DFT results

amorphous InGaZnO4 of low density (5.24 g/cm³), O atom (bonded to 2 Ga and 1 Zn at 1.83 to 2.08 Å), defect-free, quenched sample 7 / LAK on r²SCAN geometries (remark: such values missed their lab check; a learned potential made the glass) / ¹⁷O quadrupolar coupling constant C_Q 4.29 MHz
amorphous InGaZnO_x (In/Ga/Zn molar ratio 1/3/6), O atom (bonded to 2 In, 1 Ga and 1 Zn; 3.40 Å from the defect) at an O vacancy holding one H (charge -1; as H on metal; the missing O was bonded to 1 In, 1 Ga and 1 Zn; nearest metals Ga at 2.1 Å, Zn at 2.3 Å, Zn at 3.1 Å, In at 3.4 Å and Zn at 3.5 Å) / r²SCAN (remark: such values missed their lab check; a learned potential made the glass; it may ionize in a larger cell; metals trap two of the electrons, and in HSE06 such forms are almost never as stable as charge +1) / ¹⁷O quadrupolar coupling constant C_Q 4.13 MHz / asymmetry parameter of the nuclear quadrupole interaction 0.42